| Formula | Space group | Case | Theory | Remark | Metastable (4+/3+) defect level above the top of the valence band [eV] | Metastable (4+/3+) defect level below the bottom of the conduction band [eV] |
|---|---|---|---|---|---|---|
| wurtzite beryllia | #186 | pair made of an O monovacancy and an O monovacancy | HSE06 hybrid DFT | v_O–v_O(+4) may not be converged | 2.88 | 6.70 |